Calculated properties

With r2SCAN+rVV10, we obtain for the etch step (*N)3Si(NH2) + HF(g) + H2O(g) → (*N)2SiF(NH2) + *NH + H2O(g) (HF breaking the Si-N back bond, with H2O as the proton's relay) on β-Si3N4(10-10) with 4.5 NH2 and 4.5 NH per nm² (1.32 nm² cell) a final-state length of the newly formed Si–F bond of 1.62 Å and a final-state length of the newly formed N–H bond of 1.02 Å.